Simulation summary

CuLiRu₂Sc₄ (space group P4/nmm), 2/2 SL / GGA-PBEsol / volume: 16.4 Å³ per atom
Mg₂SSe₃Zn₂ (space group Fmm2), 3/3 SL / r²SCAN / volume: 23.5 Å³ per atom